{"compound": "HfNiSi4", "space_group": "Amm2", "system": "at 4 GPa", "method": "DFT-PBE", "mean density of states in a window of roughly ±0.2 eV centred on EF [states/eV per atom]": 0.543}
{"compound": "cubic NiVSi", "space_group": "F4̄3m", "method": "PW91", "mean density of states in a window of roughly ±0.2 eV centred on EF [states/eV per atom]": 1.275, "average Fermi velocity [10⁵ m/s]": 1.369, "degree of spin polarisation around EF [%]": 86.90, "maximum site-projected spin moment [μ_B]": 0.893}
{"compound": "NiCu2Al", "space_group": "P2/m", "system": "+0.5% biaxial strain in the (001) plane", "method": "optB86b-vdW", "mean density of states in a window of roughly ±0.2 eV centred on EF [states/eV per atom]": 0.445, "average Fermi velocity [10⁵ m/s]": 5.384}
{"compound": "TiNbAlC", "space_group": "P-6m2", "method": "DFT-r2SCAN", "mean density of states in a window of roughly ±0.2 eV centred on EF [states/eV per atom]": 0.328}
{"compound": "orthorhombic NbW", "space_group": "Cmmm", "system": "lattice parameters set to TaNb values", "method": "DFT-PBEsol", "mean density of states in a window of roughly ±0.2 eV centred on EF [states/eV per atom]": 0.723, "average Fermi velocity [10⁵ m/s]": 6.611, "Voigt–Reuss–Hill shear modulus [GPa]": 60.03, "E_VRH [GPa]": 162.7, "Voigt-Reuss-Hill Poisson ratio ν_VRH": 0.355, "polycrystalline longitudinal sound velocity [km s⁻¹]": 4.524}
{"compound": "ordered NbS₁.₅Se₀.₅", "system": "free-standing 2D crystal", "method": "DFT-PBEsol", "mean density of states in a window of roughly ±0.2 eV centred on EF [states/eV per atom]": 0.824}
{"compound": "tetragonal ReWO₆", "space_group": "P4/mmm", "system": "(001)-plane biaxial strain: +1.5%, cell clamped out of plane", "method": "DFT-PBEsol", "mean density of states in a window of roughly ±0.2 eV centred on EF [states/eV per atom]": 0.174}
{"compound": "orthorhombic VTiSi₄", "space_group": "Amm2", "system": "(001)-plane biaxial strain: +3.6%, cell clamped out of plane", "method": "DFT-PBEsol", "mean density of states in a window of roughly ±0.2 eV centred on EF [states/eV per atom]": 0.558, "elastic strain energy [meV atom⁻¹]": 40.35, "average in-plane stress (σxx + σyy)/2 (tensile > 0) [GPa]": 12.47}
{"compound": "monoclinic Pb₂MnHfSi₂", "space_group": "C2/m", "method": "DFT-PBE", "mean density of states in a window of roughly ±0.2 eV centred on EF [states/eV per atom]": 0.593, "degree of spin polarisation around EF [%]": -29.77, "maximum site-projected spin moment [μ_B]": 3.703}
{"compound": "ScGe", "space_group": "Cmcm", "system": "+1% biaxial strain in the (100) plane, other dimensions held", "method": "DFT-PBEsol", "mean density of states in a window of roughly ±0.2 eV centred on EF [states/eV per atom]": 0.515, "average Fermi velocity [10⁵ m/s]": 4.361, "elastic strain energy [meV atom⁻¹]": 2.439, "average in-plane stress (σxx + σyy)/2 (tensile > 0) [GPa]": 2.244}
{"compound": "trigonal GaPbGeH", "space_group": "P3m1", "method": "DFT-PBE", "mean density of states in a window of roughly ±0.2 eV centred on EF [states/eV per atom]": 0.184, "average Fermi velocity [10⁵ m/s]": 5.773}
{"compound": "orthorhombic VWO₄", "space_group": "Cmmm", "system": "(001) biaxial strain, ε = -1%", "method": "DFT-PBEsol", "mean density of states in a window of roughly ±0.2 eV centred on EF [states/eV per atom]": 0.563}
{"compound": "trigonal WPbS₃Se", "space_group": "P3m1", "method": "DFT-PBEsol", "mean density of states in a window of roughly ±0.2 eV centred on EF [states/eV per atom]": 0.658}
{"compound": "orthorhombic ordered Ta₀.₂Nb₀.₈N", "space_group": "Amm2", "system": "(001) biaxial strain, ε = -0.8%", "method": "DFT-r2SCAN", "mean density of states in a window of roughly ±0.2 eV centred on EF [states/eV per atom]": 0.074, "elastic strain energy [meV atom⁻¹]": 3.472, "average in-plane stress (σxx + σyy)/2 (tensile > 0) [GPa]": -6.110}
{"compound": "BiVO4", "space_group": "P-4m2", "method": "DFT-PBE", "mean density of states in a window of roughly ±0.2 eV centred on EF [states/eV per atom]": 0.312}
{"compound": "Si2Mo2CN", "space_group": "Cmmm", "method": "DFT-PBE", "mean density of states in a window of roughly ±0.2 eV centred on EF [states/eV per atom]": 0.550}
{"compound": "tetragonal Rh₂ThSi₂", "space_group": "I4/mmm", "system": "(100) biaxial strain, ε = +2.4%", "method": "DFT-PBEsol", "mean density of states in a window of roughly ±0.2 eV centred on EF [states/eV per atom]": 0.518, "elastic strain energy [meV atom⁻¹]": 16.60, "average in-plane stress (σxx + σyy)/2 (tensile > 0) [GPa]": 6.374}
{"compound": "monoclinic NbHfTe₄", "space_group": "P2/m", "method": "DFT-r2SCAN", "mean density of states in a window of roughly ±0.2 eV centred on EF [states/eV per atom]": 0.539}
{"compound": "Ni2In-type dicobalt germanide", "system": "4.5 GPa", "method": "DFT-r2SCAN", "mean density of states in a window of roughly ±0.2 eV centred on EF [states/eV per atom]": 0.874}
{"compound": "orthorhombic VHfSe₄", "space_group": "Cmmm", "system": "under uniaxial strain of +3% in the [100] direction", "method": "DFT-PBEsol", "mean density of states in a window of roughly ±0.2 eV centred on EF [states/eV per atom]": 0.609, "degree of spin polarisation around EF [%]": 76.81, "maximum site-projected spin moment [μ_B]": 1.042, "elastic strain energy [meV atom⁻¹]": 6.123, "stress along the uniaxial loading direction (positive for tension) [GPa]": 3.035}
{"compound": "MoWN2", "space_group": "P-6m2", "system": "on the lattice of CrWN2", "method": "DFT-PBEsol", "mean density of states in a window of roughly ±0.2 eV centred on EF [states/eV per atom]": 0.440, "average Fermi velocity [10⁵ m/s]": 7.264}
{"compound": "orthorhombic ordered PtGe₀.₅Si₀.₅", "space_group": "Pmma", "system": "(001)-plane biaxial strain: +2%, cell clamped out of plane", "method": "DFT-r2SCAN", "mean density of states in a window of roughly ±0.2 eV centred on EF [states/eV per atom]": 0.189, "average in-plane stress (σxx + σyy)/2 (tensile > 0) [GPa]": 6.332}
{"compound": "cubic ZrNbPb₂O₆", "space_group": "Fm3̄m", "system": "under uniaxial strain of +1.5% in the [110] direction", "method": "optB86b-vdW", "mean density of states in a window of roughly ±0.2 eV centred on EF [states/eV per atom]": 0.391}
{"compound": "rhombohedral ordered In₀.₄Al₀.₆P₀.₂Sb₀.₈", "space_group": "R3m", "system": "lattice parameters set to In₂Ga₃PSb₄ values", "method": "DFT-PBE", "remark": "doubtful", "mean density of states in a window of roughly ±0.2 eV centred on EF [states/eV per atom]": 0.038}